According to AM05, AlTaZr$_{4}$ (space group Amm2, no. 38) (remark: doubtful: it includes the strain energy of another functional's geometry) has a ΔH$_{mix}$ relative to Ta$_{5}$Al (Cmmm) and Zr$_{5}$Al (Cmmm) of 58.75 meV atom⁻¹.
According to HSE06, AlTa$_{3}$Zr$_{2}$ (space group Cmmm, no. 65) (remark: doubtful: the cell and its end members may not have kept one structure) has a ΔH$_{mix}$ relative to Ta$_{5}$Al (Cmmm) and Zr$_{5}$Al (Cmmm) of 126.3 meV atom⁻¹.